Calculated properties

[PBE0-D3(BJ)] gaseous [Sr(OEt)2]2: shortest centre–ligand Sr–O bond length = 2.178 Å, longest center-to-ligand Sr-O distance = 2.544 Å, IAO atomic charge at the Sr center = 1.83 e, Bader charge of the central Sr atom = 1.64 e, interatomic distance between the two central atoms = 3.189 Å